Crystal	Symmetry	Case	Theory	Remark	Quadrupole coupling eQVzz/h of ⁶⁹Ga [MHz]	Net spin on the atom (in its Voronoi cell) [electrons]
β-gallia	-	S(O)-Zn(Ga) associate, charge 0, spin 1/2, on the Ga site with 4 O at a mean 1.84 Å and the O site with 3 Ga at a mean 1.91 Å, about Cs symmetry, nucleus: Ga with 4 O at 1.83 to 1.88 Å, 3.21 Å from the atom with the most spin, mean of 2 alike	DD-PBE0 on HSE06 geometries	this charge is never the stable one	17.1	0.001
wurtzite GaN	P63mc	Fe on Ga's site next to interstitial Li, charge +1, spin 5/2, about Cs symmetry, nucleus: Ga with 4 N at 1.94 to 1.95 Å, 3.19 Å from the atom with the most spin, mean of 2 alike, the lower in isotropic coupling's size of 2 such	r²SCAN on HSE06 geometries	-	-4.86	0.010